Simulation summary

With r2SCAN+rVV10, we obtain for BeCs4Sb2 [R-3m] a convex hull distance ΔE_hull of 4 meV atom⁻¹, a cohesive energy of 2.32 eV per atom, a density ρ of 3.79 g cm⁻³ and a formation energy per atom including spin-orbit coupling of -0.526 eV per atom.

With r2SCAN+rVV10, we obtain for AsBiK2Rb4 [P-6m2] a convex hull distance ΔE_hull of 12 meV atom⁻¹, a cohesive energy of 1.81 eV per atom, a density ρ of 3.34 g cm⁻³ and a formation energy per atom including spin-orbit coupling of -0.459 eV per atom.

With r2SCAN+rVV10, we obtain for FrPrTe2 [R-3m] (remark: 4f levels left out) a convex hull distance ΔE_hull of 0.0 meV atom⁻¹, a density ρ of 6.02 g cm⁻³ and a formation energy per atom including spin-orbit coupling of -1.636 eV per atom.

Calculations on NaPu2F9 [Cc] with r2SCAN+U yield a convex hull distance ΔE_hull of 0.0 meV atom⁻¹ and a density ρ of 6.86 g cm⁻³.